Calculated properties

Nb2Ge (space group Pnma) / r²SCAN, from the Fermi surface / mean plasma energy ħω_p: 3.25 eV
neodymium tungsten selenide (NdW6Se8) (space group R-3, no. 148) / r²SCAN+rVV10, from the Fermi surface / mean plasma energy ħω_p: 1.37 eV